Computed values

compound & symmetry & case & method & result \\
\hline
B2 NiAl & No. 221 & +1% uniaxial strain parallel to [111] & PET-OMAD-S (machine-learned potential) & E$_{strain}$ 0.948 meV/atom; applied uniaxial stress (σ > 0 for tension) 2.573 GPa \\
β-B$_2$HfO$_5$ & - & [001]–[010] shear strain: +4.5% & SevenNet-0 (machine-learned potential) & E$_{strain}$ 7.290 meV/atom; stress in shear 5.998 GPa \\
tetragonal Ba$_2$SnTiO$_6$ & No. 123 & (110) plane strained biaxially by -0.5% & CHGNet 0.3.0 (machine-learned potential) & E$_{strain}$ 0.617 meV/atom; ⟨σ$_∥$⟩ (tension positive) -1.415 GPa \\
monoclinic ZrNbRu$_2$Si$_2$ & No. 6 & (010) plane strained biaxially by +2% & PET-OMat-S (machine-learned potential) & E$_{strain}$ 9.631 meV/atom; ⟨σ$_∥$⟩ (tension positive) 4.711 GPa \\
AgHgAsS3 & Cc & +1.6% biaxial strain in the (010) plane, other dimensions held & PBE & E$_{strain}$ 2.213 meV/atom; ⟨σ$_∥$⟩ (tension positive) 0.994 GPa \\
Pt4GeSi3 & Pm & -1.5% uniaxial strain along [010], other dimensions held & MACE-MPA-0 (machine-learned potential) & E$_{strain}$ 2.675 meV/atom; applied uniaxial stress (σ > 0 for tension) -3.737 GPa \\
hexagonal W$_2$MoC$_3$ & No. 187 & +1% uniaxial strain parallel to [11$\bar{2}$0] & PET-OMat-S (machine-learned potential) & E$_{strain}$ 1.752 meV/atom; applied uniaxial stress (σ > 0 for tension) 5.517 GPa \\
corundum-type In$_2$O$_3$ & No. 167 & (0001) in-plane biaxial strain of -2.4%, no out-of-plane cell relaxation & PET-MAD-S 1.6 (machine-learned potential) & E$_{strain}$ 21.76 meV/atom; ⟨σ$_∥$⟩ (tension positive) -12.06 GPa \\
hexagonal La$_3$Ag$_3$Si$_2$Ge & No. 174 & (0001) plane strained biaxially by -0.5% & r2SCAN & E$_{strain}$ 0.500 meV/atom; ⟨σ$_∥$⟩ (tension positive) -0.594 GPa \\
trigonal Sn$_3$Si & No. 156 & -1.5% uniaxial strain parallel to [0001] & PET-OMat-S (machine-learned potential) & E$_{strain}$ 1.828 meV/atom; applied uniaxial stress (σ > 0 for tension) -1.218 GPa \\
hexagonal WMo$_3$Se$_8$ & No. 187 & under uniaxial strain of +1% in the [1$\bar{1}$00] direction, other dimensions fixed & GFN1-xTB (tight binding) & E$_{strain}$ 0.834 meV/atom; applied uniaxial stress (σ > 0 for tension) 1.344 GPa \\
tetragonal HfZr$_2$TiO$_8$ & No. 121 & -1.6% uniaxial strain parallel to [001] & PBE & E$_{strain}$ 2.492 meV/atom; applied uniaxial stress (σ > 0 for tension) -4.317 GPa \\
Al3As2PO12 & C2 & +0.8% uniaxial strain along [001] & CHGNet 0.3.0 (machine-learned potential) & E$_{strain}$ 0.136 meV/atom; applied uniaxial stress (σ > 0 for tension) 0.380 GPa \\
WMoSe4 & - & sheet, +3% biaxial strain in its plane & PET-OMat-S (machine-learned potential) & E$_{strain}$ 22.28 meV/atom; average in-plane stress (tensile positive) 3.602 N/m \\
rhombohedral La$_2$Ni$_7$ & No. 166 & (0001) plane strained biaxially by -1% & PET-MAD-S 1.6 (machine-learned potential) & E$_{strain}$ 2.033 meV/atom; ⟨σ$_∥$⟩ (tension positive) -2.261 GPa \\
VPBr & - & free-standing 2D crystal, biaxially strained in plane by -1% & MACE-MPA-0 (machine-learned potential) & E$_{strain}$ 1.458 meV/atom; average in-plane stress (tensile positive) -0.744 N/m \\
rhombohedral SiGe & No. 166 & (0001) in-plane biaxial strain of +1%, no out-of-plane cell relaxation & GFN1-xTB (tight binding) & E$_{strain}$ 2.469 meV/atom; ⟨σ$_∥$⟩ (tension positive) 1.690 GPa \\
SnGe4Te5 & Cm & -1.2% uniaxial strain along [100] & PBEsol & E$_{strain}$ 0.585 meV/atom \\
tetragonal In$_2$PAs & No. 115 & +1.5% uniaxial strain parallel to [001] & LDA & E$_{strain}$ 1.042 meV/atom; applied uniaxial stress (σ > 0 for tension) 0.841 GPa \\
zinc-blende CuCl & F-43m & +2% uniaxial strain along [001], other dimensions held & PBE+D4 & E$_{strain}$ 1.426 meV/atom; applied uniaxial stress (σ > 0 for tension) 1.132 GPa \\
cubic NiSnSe & No. 198 & (111) plane strained biaxially by -3% & PET-MAD-S 1.6 (machine-learned potential) & E$_{strain}$ 20.06 meV/atom; ⟨σ$_∥$⟩ (tension positive) -6.054 GPa \\
monoclinic Y$_2$O$_3$ & No. 11 & (010) plane strained biaxially by +1.5% & MACE-MPA-0 (machine-learned potential) & E$_{strain}$ 6.171 meV/atom; ⟨σ$_∥$⟩ (tension positive) 4.572 GPa \\
orthorhombic LiNbO$_3$ & No. 33 & (001) in-plane biaxial strain of +2.4%, no out-of-plane cell relaxation & MACE-MPA-0+D3(BJ) (machine-learned potential) & E$_{strain}$ 8.575 meV/atom; ⟨σ$_∥$⟩ (tension positive) 5.203 GPa \\
stannite-type Cu$_2$ZnSnSe$_4$ & - & (100) plane strained biaxially by -1.5% & PET-OMat-S+D3(BJ) (machine-learned potential) & E$_{strain}$ 2.075 meV/atom; ⟨σ$_∥$⟩ (tension positive) -0.970 GPa \\